Task: estimate the r2SCAN on HSE06 geometries result for a nearest-neighbor F(O)–Y(Zr) pair in monoclinic ZrO2 (net charge +1, electron spin 1/2, host O site with 3 bonds to Zr averaging 2.09 Å, symmetry close to C1).
Answer: total net spin on fluorine atoms 0.00 electrons, total net spin on oxygen atoms 1.05 electrons, total net spin on yttrium atoms 0.00 electrons and total net spin on zirconium atoms -0.05 electrons

Task: estimate the HSE result for a nearest-neighbor F(O)–Vac(Mg) pair in rock-salt MgO (q = +2, S = 3/2, approximately C_2v symmetry) (remark: HSE06, which gave the structure, may spread the hole too far).
Answer: total net spin on fluorine atoms 0.00 electrons, total net spin on magnesium atoms -0.06 electrons and total net spin on oxygen atoms 3.06 electrons